Computed values

one-shot HSE06 on r2SCAN+rVV10 orbitals and geometries predicts that a free-standing (001) slab of antipolar orthorhombic (Pbca) HfO₂ with 6 cation layers (hkl with respect to a = 10.0 Å, b = 5.2 Å, c = 5.0 Å, bare surfaces, 1 La on Hf sites and 1 interstitial H per 52 Å² supercell, dopants in the first cation layer) (remark: the same calculation in r2SCAN+rVV10 missed its lab check; includes a rearrangement of a face with the dopants in the middle) has a segregation energy E_seg relative to the centre of the film (negative if favourable) of -2.678 eV per La.

r2SCAN+rVV10 gives a vacuum-separated ZrO₂ (111) slab containing 6 cation layers and constructed from the monoclinic structure (space group P21/c) (2 Zr of the outermost cation layer replaced by La, with 1 O vacancy, per 49 Å² cell, no adsorbates) (remark: this method missed its lab check) a segregation energy E_seg relative to the centre of the film (negative if favourable) of -1.478 eV per La.

one-shot HSE06 on r2SCAN+rVV10 orbitals and geometries predicts that a free-standing (001) slab of antipolar orthorhombic (Pbca) Hf₀.₅Zr₀.₅O₂ with 6 cation layers (indexed on a 10.0 × 5.2 × 5.1 Å cell, Hf and Zr in alternate planes, bare, doped with 1 La for Hf and 1 interstitial H per 53 Å² cell, dopants in the second cation layer) (remark: the same calculation in r2SCAN+rVV10 missed its lab check; includes a rearrangement of a face with the dopants in the middle) has a segregation energy E_seg relative to the centre of the film (negative if favourable) of -1.341 eV per La.